First-principles data

r²SCAN run on InP in #216, ordered alloy with Be substituting for 1 of 8 In atoms, cell formula In7BeP8, SG F-43m, charge 0, tensile axis [111], other σij = 0 finished: shortest Be-P distance (among the unstrained crystal's neighbours, at the highest stress) = 2.16 Å, longest Be-P distance (among the unstrained crystal's neighbours, at the highest stress) = 3.78 Å, shortest In-P distance (among the unstrained crystal's neighbours, at the highest stress) = 2.52 Å, longest In-P distance (among the unstrained crystal's neighbours, at the highest stress) = 2.96 Å